First-principles data

* the reaction cyclo[C(C)CCHC(CC)CHCH]* → CCHC(CC)CHCHCC* on Ru(0001) precovered with 9.8 O per nm², 1.02 nm² cell: optB88-vdW//rev-vdW-DF2 (remark: the same calculation in rev-vdW-DF2 missed its lab check on clean surfaces' barriers; the layer rearranges into a higher form than its reference, and a lower one may exist) E_TS − E_IS, with the adsorbed reactant as initial state 1.17 eV
* surface reaction N2H4(ad) → NH2NH(ad) + H(ad) on ethylbenzene-modified Mo(110) (1.7 molecules nm⁻²), 1.75 nm² cell, PhEt: ethylbenzene: r2SCAN+rVV10//rev-vdW-DF2 (remark: the same calculation in rev-vdW-DF2 missed its lab check on clean surfaces' barriers; the search may have missed a lower arrangement of the layer) E_TS − E_IS, with the adsorbed reactant as initial state 0.44 eV, reverse reaction barrier with respect to separately adsorbed products 2.03 eV